PBEsol predicts that CdBe6S7 (R3m) has an elastic tensor component C13 of 44.05 GPa, an elastic tensor component C33 of 202.2 GPa, an elastic tensor component C44 of 43.03 GPa, a ν (Hill average) of 0.255, a longitudinal wave speed c_L in a polycrystal of 7.238 km s⁻¹ and an isotropic aggregate V_S of 4.149 km s⁻¹.

PBEsol predicts that In₂Ag₃NiAu₂ (No. 21) has a mean Ni–neighbor distance (12 nearest neighbors) of 2.866 Å.

LMBJ gives NaLuTe2 (R-3m) a hole eff. mass (directional harmonic avg.) of 0.397 mₑ.

PBEsol predicts that Zr2TiSn (P4/mmm) has a volume of 20.1 Å^3/atom.